DFT results

| crystal | symmetry | system | method | result |
|---|---|---|---|---|
| Sr4FeO5 | Pmn21 | - | r²SCAN+U | mean atomic volume 16.1 Å³/atom |
| Li8Pd9Pb3 | R-3m | - | DFT (PBE) | crystallographic density Dx 7.56 g/cc; formation energy ΔEcp relative to the most competing phases 72 meV atom⁻¹; cohesion energy 3.11 eV atom⁻¹; electronic DOS g(EF) 0.34 per eV per atom |
| ordered RuSe1.5S0.5 | P21 | - | r²SCAN+rVV10 | E_f -0.57 eV atom⁻¹ |
| titanium diphosphide (TiP2) | Pnma | compare: mixture | LDA against the same mixture | E(compound) − E(competing-phase mixture) in DFT-LDA -115 meV atom⁻¹ |